- CHCCHCO adsorbed on the Ru (10-11) facet: detailed balance with unit sticking on r2SCAN+rVV10//rev-vdW-DF2 (remark: the same calculation in rev-vdW-DF2 missed its lab check on binding energies) log10 of the desorption rate constant in s⁻¹ (200 °C) -41.0, log10 of the desorption rate constant in s⁻¹ (300 °C) -30.3, log10 of the desorption rate constant in s⁻¹ (400 °C) -22.8
- NO* on Al-terminated Al3Ti(110): detailed balance with unit sticking on RPBE//rev-vdW-DF2 (remark: the same calculation in rev-vdW-DF2 missed its lab check on binding energies) log10 of the desorption rate constant in s⁻¹ (200 °C) -3.9, log10 of the desorption rate constant in s⁻¹ (300 °C) -0.3, log10 of the desorption rate constant in s⁻¹ (400 °C) 2.3
- RhH(PF3)4 adsorbate on the Al/Rh-terminated RhAl(110) facet: detailed balance with unit sticking on optB88-vdW//rev-vdW-DF2 (remark: the same calculation in rev-vdW-DF2 missed its lab check on binding energies) log10 of the desorption rate constant in s⁻¹ (200 °C) 10.0, log10 of the desorption rate constant in s⁻¹ (300 °C) 11.2, log10 of the desorption rate constant in s⁻¹ (400 °C) 12.1
- Al(C2H5)2Cl adsorbate on the Al/Ni-terminated NiAl(110) facet: detailed balance with unit sticking on r2SCAN+rVV10//rev-vdW-DF2 (remark: the same calculation in rev-vdW-DF2 missed its lab check on binding energies) log10 of the desorption rate constant in s⁻¹ (200 °C) 2.6, log10 of the desorption rate constant in s⁻¹ (300 °C) 5.2, log10 of the desorption rate constant in s⁻¹ (400 °C) 6.9
- O2 adsorbed on the Ir (111) facet: detailed balance with unit sticking on rev-vdW-DF2 (remark: this method missed its lab check on binding energies) log10 of the desorption rate constant in s⁻¹ (200 °C) 0.3, log10 of the desorption rate constant in s⁻¹ (300 °C) 3.1, log10 of the desorption rate constant in s⁻¹ (400 °C) 5.1
- RuCl2(CO)3 on the Ru/Si-terminated CsCl-type RuSi(110) surface: detailed balance with unit sticking on rev-vdW-DF2 (remark: this method missed its lab check on binding energies) log10 of the desorption rate constant in s⁻¹ (200 °C) -14.7, log10 of the desorption rate constant in s⁻¹ (300 °C) -8.9, log10 of the desorption rate constant in s⁻¹ (400 °C) -4.9
- CH2CHCCH* on Al-terminated Al3Ta(110): detailed balance with unit sticking on RPBE//rev-vdW-DF2 (remark: the same calculation in rev-vdW-DF2 missed its lab check on binding energies) log10 of the desorption rate constant in s⁻¹ (200 °C) 7.1, log10 of the desorption rate constant in s⁻¹ (300 °C) 9.3, log10 of the desorption rate constant in s⁻¹ (400 °C) 10.8
- adsorbed HCl on the Si-terminated (011) facet of IrSi (axes chosen so that b < a < c): detailed balance with unit sticking on r2SCAN+rVV10//rev-vdW-DF2 (remark: the same calculation in rev-vdW-DF2 missed its lab check on binding energies) log10 of the desorption rate constant in s⁻¹ (200 °C) 10.3, log10 of the desorption rate constant in s⁻¹ (300 °C) 10.9, log10 of the desorption rate constant in s⁻¹ (400 °C) 11.4
- BCl3 adsorbed on Rh(211): detailed balance with unit sticking on rev-vdW-DF2 (remark: this method missed its lab check on binding energies) log10 of the desorption rate constant in s⁻¹ (200 °C) -2.2, log10 of the desorption rate constant in s⁻¹ (300 °C) 1.0, log10 of the desorption rate constant in s⁻¹ (400 °C) 3.2
- C2H2* on Si-terminated NbSi2(10-12): detailed balance with unit sticking on RPBE//rev-vdW-DF2 (remark: the same calculation in rev-vdW-DF2 missed its lab check on binding energies) log10 of the desorption rate constant in s⁻¹ (200 °C) -4.2, log10 of the desorption rate constant in s⁻¹ (300 °C) -0.5, log10 of the desorption rate constant in s⁻¹ (400 °C) 2.1
- Al(CH3CH(CH2)CH3)2(N(CH3)2) adsorbed on Al/Sc-terminated Al3Sc(111): detailed balance with unit sticking on optB88-vdW//rev-vdW-DF2 (remark: the same calculation in rev-vdW-DF2 missed its lab check on binding energies) log10 of the desorption rate constant in s⁻¹ (200 °C) -2.3, log10 of the desorption rate constant in s⁻¹ (300 °C) 1.6, log10 of the desorption rate constant in s⁻¹ (400 °C) 4.2
- SiI2 adsorbed on Si-terminated TaSi2(10-12): detailed balance with unit sticking on rev-vdW-DF2 (remark: this method missed its lab check on binding energies; some starts fell apart, so it may be short-lived) log10 of the desorption rate constant in s⁻¹ (200 °C) -6.0, log10 of the desorption rate constant in s⁻¹ (300 °C) -2.0, log10 of the desorption rate constant in s⁻¹ (400 °C) 0.8
- cyclo[CH(SiH3)CHCHCHCH] adsorbed on Si-terminated Mo3Si(110): detailed balance with unit sticking on optB88-vdW//rev-vdW-DF2 (remark: the same calculation in rev-vdW-DF2 missed its lab check on binding energies) log10 of the desorption rate constant in s⁻¹ (200 °C) -0.3, log10 of the desorption rate constant in s⁻¹ (300 °C) 3.1, log10 of the desorption rate constant in s⁻¹ (400 °C) 5.5
- BH2F adsorbed on the Mo (321) facet: detailed balance with unit sticking on rev-vdW-DF2 (remark: this method missed its lab check on binding energies) log10 of the desorption rate constant in s⁻¹ (200 °C) -4.3, log10 of the desorption rate constant in s⁻¹ (300 °C) -0.7, log10 of the desorption rate constant in s⁻¹ (400 °C) 1.8
- AlCp adsorbed on Al-terminated RuAl(100): detailed balance with unit sticking on rev-vdW-DF2 (remark: this method missed its lab check on binding energies) log10 of the desorption rate constant in s⁻¹ (200 °C) 6.9, log10 of the desorption rate constant in s⁻¹ (300 °C) 8.4, log10 of the desorption rate constant in s⁻¹ (400 °C) 9.3
- MoO2I2 on Si-terminated h-MoSi2(10-11): detailed balance with unit sticking on RPBE//rev-vdW-DF2 (remark: the same calculation in rev-vdW-DF2 missed its lab check on binding energies) log10 of the desorption rate constant in s⁻¹ (200 °C) 1.4, log10 of the desorption rate constant in s⁻¹ (300 °C) 4.4, log10 of the desorption rate constant in s⁻¹ (400 °C) 6.4
- CO2 adsorbed on Si-terminated PtSi(011) (axes b < a < c): detailed balance with unit sticking on rev-vdW-DF2 (remark: this method missed its lab check on binding energies) log10 of the desorption rate constant in s⁻¹ (200 °C) 11.0, log10 of the desorption rate constant in s⁻¹ (300 °C) 11.8, log10 of the desorption rate constant in s⁻¹ (400 °C) 12.4
- CH3 adsorbed on Co/Si-terminated CoSi(100): detailed balance with unit sticking on rev-vdW-DF2 (remark: this method missed its lab check on binding energies) log10 of the desorption rate constant in s⁻¹ (200 °C) -6.6, log10 of the desorption rate constant in s⁻¹ (300 °C) -2.6, log10 of the desorption rate constant in s⁻¹ (400 °C) 0.2
- cyclo[CH2CH2CH2CH2CH2] adsorbed on Si-terminated CoSi2(111): detailed balance with unit sticking on r2SCAN+rVV10//rev-vdW-DF2 (remark: the same calculation in rev-vdW-DF2 missed its lab check on binding energies) log10 of the desorption rate constant in s⁻¹ (200 °C) 11.9, log10 of the desorption rate constant in s⁻¹ (300 °C) 12.5, log10 of the desorption rate constant in s⁻¹ (400 °C) 12.8
- Si3H8 on the Si-terminated (111) surface of C54-phase TiSi2: detailed balance with unit sticking on r2SCAN+rVV10//rev-vdW-DF2 (remark: the same calculation in rev-vdW-DF2 missed its lab check on binding energies; some starts fell apart, so it may be short-lived) log10 of the desorption rate constant in s⁻¹ (200 °C) 9.5, log10 of the desorption rate constant in s⁻¹ (300 °C) 11.0, log10 of the desorption rate constant in s⁻¹ (400 °C) 12.0
- HCN on β-Mo2N(001) with both Mo and N atoms in the terminating layer: detailed balance with unit sticking on r2SCAN+rVV10//rev-vdW-DF2 (remark: the same calculation in rev-vdW-DF2 missed its lab check on binding energies) log10 of the desorption rate constant in s⁻¹ (200 °C) -10.2, log10 of the desorption rate constant in s⁻¹ (300 °C) -5.5, log10 of the desorption rate constant in s⁻¹ (400 °C) -2.2